{"compound": "cubic Li₂PtAl", "space_group": "F4̄3m", "method": "r2SCAN meta-GGA", "net magnetic moment [μB/atom]": 0.00}